Within r²SCAN molecular dynamics, a primary knock-on oxygen atom in Si2N2O (sinoite lattice with c < b < a, 2-fold Si-coordinated site, cell size 200 atoms, temperature 0 K, [-0.18 0.26 1] knock-on, 61° off the vector to a bonded neighbour, N atom 2.5 Å ahead with a lateral offset of 1.3 Å, one simulation with 18.8 eV transferred to the struck atom) is found to have a final number of nitrogen vacancies (V_N) of 0.00, a final number of oxygen vacancies (V_O) of 1, a final number of silicon vacancies (V_Si) of 0.00, a total number of atoms left in interstitial, off-lattice or antisite positions of 2, a number of replacement atoms (excluding antisites) of 0.00 and a final PKA distance d_final from its starting site of 2.3 Å.